[HSE06-D3(BJ)//r²SCAN+rVV10 with a ωB97M-V cluster correction] low-cristobalite SiO2(101) carrying 4.9 single (Q³) SiOH groups per 100 Å², reaction Zn-O-H* + SiH(NMe2)3 → Zn-O-SiH(NMe2)2* + HNMe2 (next cycle's ligand exchange; following O-H* + ZnMe2 → O-ZnMe* + CH4 and then O-ZnMe* + H2O → O-Zn(OH)* + CH4; the grafted Zn is bonded to one O and one OH of the surface), 1.63 nm² surface cell (remark: not checked against measurements; includes a rearrangement of the surface; other bonds change too; the reference surface relaxed to a lower form): adsorption energy E_ads of the reactant (negative = exothermic) = -1.00 eV
[rev-vdW-DF2//r²SCAN+rVV10] Ge(100)-(2×1), with one H on each dimer atom, etch step Br2(g) → Br (on a further H) + Br (on the site's own Ge and its neighbour Ge), with the surface's Ge-Ge (the named bond) and Ge-H parted, which frees HBr (the first reaction of Br2 near the Ge-Ge dimer bond of (*Ge)2(*GeH)GeBr), 1.28 nm² cell (remark: not checked against measurements): adsorption energy E_ads before reaction (negative = exothermic) = -0.47 eV, reaction energy ΔEr (product relative to isolated reactants) = -1.31 eV
[rev-vdW-DF2//r²SCAN+rVV10] fluorine-terminated silicon (111) with one Si-F bond per top-layer atom, etch step Cl2(g) → Cl (on a further Si) + Cl (on a further Si), with the surface's Si-Si and Si-Si parted, and Si-F formed (the first reaction of Cl2 near the Si-Si back bond of (*Si)SiF3; once the site has reacted with 2 F2), 1.15 nm² supercell (remark: not checked against measurements; an adsorbed atom starts beneath the surface): adsorption energy E_ads before reaction (negative = exothermic) = -0.18 eV
[r²SCAN+rVV10] β-Si3N4(0001) (NH2: 6.0/nm², NH: 6.0/nm²), reaction Si-N-H* + Ti(NMe2)4 → Si-N-Ti(NMe2)3* + HNMe2 (next cycle's ligand exchange; following N-H* + SiCl4 → N-SiCl3* + HCl and then N-SiCl3* + NH3 → N-SiCl2(NH2)* + HCl and then N-SiCl2(NH2)* + NH3 → N-SiCl(NH2)2* + HCl and then N-SiCl(NH2)2* + NH3 → N-Si(NH2)3* + HCl; the grafted Si is bonded to one NH of the surface), 1.50 nm² surface cell (remark: not checked against measurements): adsorption energy E_ads of the reactant (negative = exothermic) = -0.74 eV, ΔE_rxn (separated reactants → separated products) = -0.54 eV, net energy change for adsorption plus surface reaction, starting from separated reactants and excluding product desorption = -0.39 eV
[r²SCAN+rVV10] (111) facet of CaF2, ligand transfer F* + Sn(acac)2 → acac* + SnF(acac), which hands acac to a top Ca atom (originally bonded to 7 F), surface unit cell of 1.52 nm² (remark: not checked against measurements): E_ads before reaction (negative = bound) = -1.14 eV, ΔE_rxn (separated reactants → separated products) = 0.27 eV, energy change from the separated reactants to the products as adsorbed, desorption not included = -1.19 eV, energy of the desorbed gaseous product relative to its adsorbed state = 1.46 eV
[r²SCAN+rVV10] hydroxylated α-Al2O3(0001), with 15.3 bridging OH per nm², reaction O-SiH(NMe2)2* + H2O → O-SiH(NMe2)(OH)* + HNMe2 (co-reactant's ligand exchange; following O-H* + SiH(NMe2)3 → O-SiH(NMe2)2* + HNMe2; the grafted Si is bonded to one O of the surface), 1.37 nm² cell (remark: not checked against measurements): adsorption energy E_ads of the reactant (negative = exothermic) = -0.70 eV, ΔE_rxn (separated reactants → separated products) = -0.71 eV, net energy change for adsorption plus surface reaction, starting from separated reactants and excluding product desorption = -1.37 eV, energy change on desorption of the product molecule (adsorbed → gas) = 0.66 eV